- interstitial metal impurity, Ru, in hydrogenated amorphous Si with 10 at.% H, charge state 0, averaged over the lowest-energy site in each cell: r2SCAN meta-GGA (remark: this method missed its lab check; a learned potential made the glass) distance from Ru to its nearest atom 2.09 Å
- S substituting for Al at the coincidence interface of RuAl(110) with Si-terminated 3C-SiC(111), one solute atom per 1.64 nm², matched at 13:20 surface cells, rotated by 16.1°, SiC strained by 0.8% and -1.3%: r2SCAN meta-GGA (remark: not checked against measurements; an idealized interface, with no sites tried inside the SiC; the host has moments that may be an artifact) free-surface segregation energy from a substitutional site in bulk RuAl (negative if bound) (solute on the RuAl fracture surface) -1.44 eV
- (110)-oriented MgF2 surface, reaction Mg* + F* + SiI4(g) → MgI* + SiFI3(g) at a top Mg atom (originally bonded to 5 F), simulation cell with a 1.58 nm² cross-section parallel to the surface: HSE06-D3(BJ)//r²SCAN+rVV10 (remark: not checked against measurements) reaction energy of the ligand's uptake -0.07 eV
- gaseous In(NH2)(NMe2)2: PBE0-D3(BJ) shortest In-N distance (centre to ligand) 2.014 Å, longest In-N distance (centre to ligand) 2.032 Å, intrinsic atomic orbital charge on the central In 1.08 e, Bader charge on the central In 1.61 e